First-principles data

| formula | space group | functional | lightness (L*) | color coordinate a* | b* | chroma in the CIE L*a*b* colour space |
|---|---|---|---|---|---|---|
| Ca2Ir2Al | C2/c | DFT (r2SCAN) | 72 | 1 | 1 | 1 |
| AuPt4La2P3 | P-4m2, #115 | DFT (r2SCAN) | 74 | -2 | -1 | 2 |
| SnIn2PtBa | I4mm, #107 | DFT (r2SCAN) | 80 | -1 | 5 | 5 |
| AuCaSrSi3 | Fmmm, #69 | DFT (r2SCAN) | 71 | -2 | -4 | 5 |
| La6TeSe2S3 | C2/m, #12 | r²SCAN+rVV10 | 55 | 24 | 15 | 29 |
| Ru6MgAs4 | P-6m2, #187 | DFT (r2SCAN) | 76 | 3 | 7 | 7 |
| ScIrIn5 | P4/mmm | DFT (r2SCAN) | 79 | 3 | 2 | 4 |
| PtCo4Sc5 | P4/mmm, #123 | DFT (r2SCAN) | 73 | 1 | -5 | 5 |
| SrPd2Al9 | P6/mmm | DFT (r2SCAN) | 85 | -1 | -1 | 1 |
| Ni2Ti4C | Fd-3m, #227 | DFT (r2SCAN) | 76 | -2 | -9 | 9 |
| LaNbIr2Al | I-4m2 | DFT (r2SCAN) | 74 | 0.00 | 0.00 | 0.00 |
| Zr3HfP4 | Pm-3m, #221 | DFT (r2SCAN) | 67 | 2 | -4 | 4 |